First-principles data

According to r2SCAN+rVV10, HgGeSb₂ (space group I4̄2d, #122) has a formation energy per atom of 0.10 eV atom⁻¹. At the r²SCAN level, the (111) surface of Mn5PdPt4 (space group P4/m) shows a specific surface energy of 1.97 J/m². At the r²SCAN level, Ti₂Mo₃Al₅ (space group C2/m, #12) shows a volume per atom of 15.3 Å3/atom. According to r²SCAN, Li₂Mg₉Ni₄HfO₁₆ (space group I4/mmm, #139) has a volume per atom of 9.3 Å3/atom.